r²SCAN+D3(BJ) predicts that ZnBiI (Cmcm, orthorhombic) (-1.6% uniaxial strain along [001]) has a largest Zn–ligand distance in the first coordination shell of 2.696 Å and a ⟨ε_⊥⟩ of 0.618 %.